First-principles data

Q: What does r2SCAN on r2SCAN+rVV10 geometries give for an Al atom (in C2H6Al; bonded to 2 C, and to 2 F of the surface) of reacted AlMe3 (split into C2H6Al (on F) and CH3 (on Al)) on amorphous Al2O3 surface at a coverage of 7.2 F atoms per nm² (adsorbed at an areal density of 0.90/nm²) (remark: one small patch, and a learned potential made the glass; the surface is metastable, as it has a lower form; other products may be lower)?
A: The Bader charge of Al (ground state) is 2.36 e, the Bader charge of Al (with the core hole, counting its charge) is 2.56 e and the adsorbate's gain of Bader electrons with the core hole (which overstates the charge transfer) is 0.15.